| Crystal | System | Theory | Remark | Isotropic ¹⁴N hfcc [MHz] | ¹⁴N anisotropic hyperfine constant b (A∥ = a + 2b) [MHz] | C_Q(¹⁴N) [MHz] | net spin within the atom's Voronoi cell [electrons] |
|---|---|---|---|---|---|---|---|
| β-trisilicon tetranitride | complex of a H interstitial defect and an Al-on-Si substitution (H_i–Al_Si), charge -1, spin 1/2, about Cs symmetry, nucleus: N with 3 Si at 1.73 to 1.75 Å, 2.46 Å from the atom with the most spin | PBEsol on HSE06 geometries | this charge is never the stable one | 3.64 | 2.71 | -2.12 | 0.047 |
| wurtzite gallium(III) nitride | Mn-on-Ga substitution (Mn_Ga), charge -1, spin 5/2, about C3v symmetry, nucleus: N with 3 Ga at 1.90 to 1.91 Å and 1 Mn at 2.07 Å, 2.07 Å from the atom with the most spin, mean of 3 alike | DD-PBE0 on HSE06 geometries | - | 1.14 | 0.34 | -1.52 | 0.069 |